Calculated properties

Y₃Ir₂PtIn₂Sn [No. 38] by DFT-r2SCAN => ρλ figure of merit along the worst transport axis 25.7 ×10⁻¹⁶ Ω m²
La₂CoNi₃Sb₄ [No. 115] by DFT-r2SCAN => ρλ figure of merit along the worst transport axis 59.4 ×10⁻¹⁶ Ω m²
NaReBr₆ [No. 12] by r2SCAN+rVV10 => ρλ figure of merit along the worst transport axis 137 ×10⁻¹⁶ Ω m², spin polarisation of the current 100 %
Y₅As₄Se [No. 71] by DFT-r2SCAN => ρλ figure of merit along the worst transport axis 42.6 ×10⁻¹⁶ Ω m²
Ti₂CBi [No. 166] by DFT-r2SCAN => ρλ figure of merit along the worst transport axis 24.4 ×10⁻¹⁶ Ω m², spin polarisation of the current -4 %
Y₂Fe₂Si₂B [No. 12] by DFT-r2SCAN => ρλ figure of merit along the worst transport axis 92.1 ×10⁻¹⁶ Ω m²
Sr₂PdCu₄Sb₃ [No. 115] by DFT-r2SCAN => ρλ figure of merit along the worst transport axis 71.7 ×10⁻¹⁶ Ω m²
YHfAu₆ [No. 25] by DFT-r2SCAN => ρλ figure of merit along the worst transport axis 21.0 ×10⁻¹⁶ Ω m²
Zr₄CoAg [No. 124] by DFT-r2SCAN => ρλ figure of merit along the worst transport axis 24.9 ×10⁻¹⁶ Ω m²
CeScSi [No. 139] by DFT-r2SCAN => ρλ figure of merit along the worst transport axis 50.4 ×10⁻¹⁶ Ω m², spin polarisation of the current 31 %
Zr₄AlGe₇ [No. 119] by DFT-r2SCAN => ρλ figure of merit along the worst transport axis 81.6 ×10⁻¹⁶ Ω m²
La₃NiIn [No. 12] by DFT-r2SCAN => ρλ figure of merit along the worst transport axis 34.2 ×10⁻¹⁶ Ω m²
AgSb₄Se₇ [No. 164] by r2SCAN+rVV10 => ρλ figure of merit along the worst transport axis 237 ×10⁻¹⁶ Ω m²
Zr₃FeN [No. 63] by DFT-r2SCAN => ρλ figure of merit along the worst transport axis 47.5 ×10⁻¹⁶ Ω m²
GaSb₂O₆ [No. 136] by DFT-r2SCAN => ρλ figure of merit along the worst transport axis 30.4 ×10⁻¹⁶ Ω m²
Fe2Co3Ir2 [C2/m] by DFT-r2SCAN => ρλ figure of merit along the worst transport axis 12.6 ×10⁻¹⁶ Ω m², spin polarisation of the current 15 %